Computed values

bilayer of SnSSe (S-Sn-Se from the bottom) on GaSe sliding from AbbA BcA to AbbA CaB stacking, stacking notation starts at the bottom, capitals mark anions, common in-plane lattice imposed on the layers
functional: rev-vdW-DF2
remark: not checked against measurements
unit-cell parameter: 3.771 Å
change in electrostatic potential difference across the slab (vacuum above minus vacuum below): 103.4 mV
2D ferroelectric polarization (half the magnitude of the out-of-plane dipole change per area on switching): 0.458 pC/m

low-density amorphous InGaZnO4 (5.53 g/cm³) with one O atom replaced by F, O site with Ga–O = 1.90 Å, Zn–O = 2.02, 2.12 Å and In–O = 2.11 Å before defect formation
functional: HSE06 (relaxed in HSE06)
remark: a learned potential made the glass; not checked against measurements; one site in one model; one of its charges may have a lower form; the ion has left its site, so it's more like an interstitial near a neutral vacancy; it settled at another place or with other bonds; includes a lasting rearrangement of the glass
E_c − ε(1+/1−): -0.45 eV

amorphous SiO2 with 4.1 OH per nm², band of the torsion of OH bonded to Si (the lower in wavenumber of 2 such; one mode per cell) at the reacting site after the step O-H* + SiMe3(OEt) → O-SiMe2(OEt)* + CH4, 1.5 nm² cell
functional: rev-vdW-DF2
remark: such values missed their lab check in r2SCAN+rVV10; one small patch, and a learned potential made the glass; the product may have lower forms
band position (harmonic approximation): 747 cm⁻¹

monoclinic zirconium oxide [P21/c], vanadium atom occupying a Zr lattice site, charge 0, spin 1/2, about C1 symmetry, nucleus: Zr with 7 O at 2.04 to 2.29 Å, 3.15 Å from the atom with the most spin
functional: HSE06
remark: hardly checked against measurements for such a metal; the isotropic part is numerically unsure by about 3 MHz; the isotropic part lacks core polarization
isotropic hyperfine parameter a for zirconium-91: -15.0 MHz

OH-terminated m-HfO2(001) (7.6 bridging OH nm⁻²), surface O atom (bonded to 2 Hf, and to Hf of the adsorbate; 0.1 Å below the adsorbate-free surface's top heavy atom; one of 2 alike) beside the adsorbed product of the step O-H* + (O)2Hf(NMe2)2* → (O)3Hf(NMe2)* + HNMe2 (earlier: Hf(NMe2)4 binds at O-H and loses NMe2 as HNMe2, then the grafted group loses NMe2 as HNMe2 to another O-H), 0.95 nm⁻² coverage
functional: HSE06 ΔSCF on r2SCAN+rVV10 geometries
remark: its lab check passed, but had no case like this; the product may have lower forms
O 1s BE (vs. E_vac of the adsorbate-free surface, one-point calibration to experiment): 534.93 eV
E_B(O 1s) − E_B(substrate O 1s): -0.38 eV

CdI2-type hafnium disulphide, K atom occupying a Hf lattice site
functional: r2SCAN+rVV10 with HSE06 band edges
remark: a lower state may be missing
lowest charge state that is stable: -3 e

sphalerite (zinc(II) sulfide), Ag atom occupying a Zn lattice site, μ_tot(q = +1) = 2 μB, μ_tot(q = 0) = 1 μB
functional: HSE06 + one-dimensional multiphonon theory
remark: from an extrapolated curve; such values missed their lab check badly, and real capture can be far faster
direct multiphonon hole capture cross-section at room temperature, charge state 0: 6.5e-15 cm²
direct multiphonon hole capture cross-section at 150 K, charge state 0: 6.2e-15 cm²
direct multiphonon hole capture cross-section at 450 K, charge state 0: 6.1e-15 cm²
hole capture coefficient C_p at room temperature by direct multiphonon capture, initial charge state 0: 7.4e-08 cm³/s
apparent activation energy E_σ for hole capture at charge 0, from the cross-section near 300 K: 0.00 eV

wurtzite aluminum nitride, defect pair of a Sc atom occupying an Al lattice site and a vacant Al site, total magnetic moment 2 μB for q = +1 and 3 μB for q = 0, metastable configuration at q = 0
functional: HSE06
remark: the spin is unsure; may be a broken-symmetry spin state; the pair isn't bound at some charges; such energies were too low in their lab check
vertical emission energy for radiative electron capture at charge state +1: 4.19 eV
vertical defect-to-conduction-band transition energy, initial charge 0: 5.15 eV
vertical emission energy for radiative hole capture at charge state 0: 0.44 eV
vertical optical ionization energy, hole to the valence band, initial charge state +1: 1.41 eV

initially adsorbate-free 4H-SiC(11-20) bearing 0.9 adsorbed HCl per nm², A = 1.07 nm² per surface cell
functional: r2SCAN+rVV10
initial-state mean Bader charge of the surface silicon atoms that go on to bond 1 added Cl: 2.76 e
mean QTAIM (Bader) atomic charge of surface Si in the modified surface, 1 added Cl attached: 2.95 e
initial mean bond distance to back-bonded C neighbours, intact bonds, for surface Si that takes up 1 added Cl: 1.796 Å
avg. Si-C back bond length, modified surface, intact bonds, surface Si with 1 added Cl: 1.864 Å

adsorbate-free Al (111) facet, Si atom (in SiH3; bonded to 3 H, and to Al of the surface) of the adsorbed product of the step SiH4 → SiH3* + H*, 0.91 nm⁻² coverage
functional: PBEsol ΔSCF on r2SCAN+rVV10 geometries
remark: its lab check passed, but had no case like this; the product may have lower forms
Si 2p3/2 BE (vs. E_F, one-point calibration to experiment): 99.33 eV

amorphous 10:1:1 indium-gallium-zinc oxide, In atom (bonded to 5 O; 3.92 Å from the defect) at an O vacancy (charge +2; the missing O was bonded to 4 In; nearest metals In at 2.1 Å, In at 2.4 Å, In at 2.4 Å, In at 2.7 Å and In at 3.6 Å)
functional: r²SCAN
remark: such values missed their lab check, which had only other elements; a learned potential made the glass; the sign means little, as η is near 1
¹¹⁵In C_Q: 198 MHz
EFG asymmetry parameter η: 0.99

amorphous Ga-Zn oxide (Ga:Zn = 1:2), Zn atom (bonded to 4 O; 3.21 Å from the defect) at an O vacancy holding one H (charge -1; as H on metal; the missing O was bonded to 1 Ga and 2 Zn; nearest metals Zn at 1.4 Å, Ga at 1.6 Å, Zn at 2.3 Å, Zn at 3.2 Å and Zn at 3.3 Å)
functional: LAK on r2SCAN geometries
remark: such values missed their lab check; a learned potential made the glass; metals trap two of the electrons, and in HSE06 such forms are almost never as stable as charge +1
nuclear quadrupole coupling constant C_Q of ⁶⁷Zn: 19.1 MHz

O diffusion along the Σ7 (321)[-111] symmetric tilt grain boundary in bcc Mo
functional: RPBE
remark: the same calculation in r2SCAN missed its lab check
[-111] diffusion activation energy, migration plus any defect formation: 0.44 eV
[1-45] diffusion activation energy, migration plus any defect formation: 2.35 eV

otherwise clean InAs(110) surface, reaction AsH2C(CH3)3(g) + Cl* → AsHC(CH3)3* + HCl(g) (exchange with a surface group; the molecule's H atom bonds to the surface group's Cl atom, and the rest of the molecule stays on the surface) at a surface In atom, neighbouring As site occupied by H, cell area 1.57 nm²
functional: RPBE//r2SCAN+rVV10
remark: not checked against measurements
adsorption energy before reaction (negative if bound): -0.16 eV
reaction energy ΔE, separated reactants → separated products: 1.01 eV

C-type lanthanum(III) oxide, interstitial Ti atom
functional: HSE06
remark: a lower state may be missing; less sure for a partly filled d or f shell; r2SCAN misplaces the host's 4f levels; the host's gap may be too narrow; this method missed its lab check
ε(1+/0) − E_v: 4.48 eV
E_c − ε(1+/0): 0.47 eV

ligand-exchange pathway from RuOF4 + SiH2I2 to RuOF3I + SiH2FI in the gas phase
functional: CCSD(T)//ωB97X-D3(BJ)
remark: not checked against measurements; its basis overbinds saddles with such heavy atoms, so the barrier is probably too low
enthalpy barrier at 298 K with respect to the free reactants on the singlet potential energy surface: 9.8 kJ/mol

the reaction SiI3CH3* → CH3* + SiI3* on Si/Ti-terminated Ti5Si3(0001)
functional: r2SCAN+rVV10//rev-vdW-DF2
remark: the same calculation in rev-vdW-DF2 missed its lab check; run without spin, with rev-vdW-DF2's change with spin added; the program warned about an electronic state; it probably has a faster way to split; only an estimate, as no saddle converged; further bonds break past the saddle
E_TS − E_IS, with the adsorbed reactant as initial state: 0.69 eV
transition-state energy referenced to the vapour-phase reactant: -1.11 eV

adsorbate-free Ru (0001) facet, C atom (bonded to H and 2 C, and to 2 Ru of the surface) of intact adsorbed ZrCp(NMe2)3, 0.99 nm⁻² coverage
functional: r2SCAN+rVV10
remark: partly dissociated, with a bond stretched by over 18%
C-H bond distance: 1.08 Å
shortest C–C bond length: 1.45 Å
length of the longest carbon–carbon bond: 1.46 Å
smallest r(C–Ru) to a substrate atom: 2.43 Å
longest C–Ru bond length to the surface: 2.52 Å
height h above the top non-H atom of the adsorbate-free slab: 2.1 Å

gas-phase ligand exchange Cu(dmap)2 + Al(CH3)3 → Cu(dmap)(CH3) + Al(dmap)(CH3)2, dmap: 1-dimethylamino-2-propoxide
functional: transition-state theory with Eckart tunneling on PW6B95-D3(BJ)//ωB97X-D3(BJ)
remark: not checked against measurements; overstated, as the saddle lies below the reactants; the pair may be trapped as a complex
log10 k_HPL at 100 °C (k in cm³/molecule/s): -9.5
log10 k_HPL at 200 °C (k in cm³/molecule/s): -9.7
log10 k_HPL at 300 °C (k in cm³/molecule/s): -10.6
log10 k_HPL at 400 °C (k in cm³/molecule/s): -11.4

clean monoclinic WO3(001) surface, etch step Cl2(g) → Cl (on 1 O) + Cl (on 1 W) (Cl2 breaking its Cl-Cl bond), A = 1.08 nm² per surface cell
functional: transition-state theory on RPBE//r2SCAN+rVV10
remark: not checked against measurements
common logarithm of the reaction frequency per free site in s⁻¹ at 25 °C, gas supplied at 1 Torr: -32.0
common logarithm of the reaction frequency per free site in s⁻¹ at 250 °C, gas supplied at 1 Torr: -17.6
common logarithm of the reaction frequency per free site in s⁻¹ at 600 °C, gas supplied at 1 Torr: -9.8

amorphous oxide of In and Zn in the atomic ratio 2:1, O atom (bonded to 3 In and 1 Zn; 2.99 Å from the defect) at an O vacancy (charge 0; the missing O was bonded to 3 In and 1 Zn; nearest metals In at 2.0 Å, In at 2.1 Å, In at 2.5 Å, Zn at 2.8 Å and In at 3.0 Å)
functional: HSE06 on r2SCAN geometries
remark: such values missed their lab check; a learned potential made the glass; it may ionize in a larger cell
NQCC C_Q for ¹⁷O: 1.47 MHz

rutile TiO2 [P42/mnm], Os on Ti's site, net spin 2 μB at charge +2 and 3 μB at charge +1
functional: r²SCAN
remark: depends on the cell's size; such values missed their lab check
structural relaxation energy of the q = +2 state from the atomic positions of the q = +1 state: 0.64 eV
S (q = +2, from the q = +1 geometry): 11
1D effective phonon energy ħΩ, charge +2, +2/+1 CCD: 47 meV
structural relaxation energy of the q = +1 state from the atomic positions of the q = +2 state: 0.69 eV
S (q = +1, from the q = +2 geometry): 12
1D effective phonon energy ħΩ, charge +1, +2/+1 CCD: 49 meV

Al2SbAs [P-4m2], Se atom occupying a Sb lattice site, ordered alloy, chemical potentials referenced to the elemental phases
functional: r2SCAN+rVV10 with HSE06 band edges
remark: not checked against measurements
formation energy (E_F = E_g/2): -1.07 eV
equilibrium charge state for a mid-gap Fermi level: 1 e

diamond cubic Si [Fd-3m], Te on Si's site next to interstitial C, net spin 1 μB at charge +1 and 0 μB at charge 0
functional: r²SCAN
generalised configuration coordinate offset ΔQ between the +1 and 0 charge states: 1.01 amu^½ Å
largest atom displacement on changing charge state, +1/0: 0.10 Å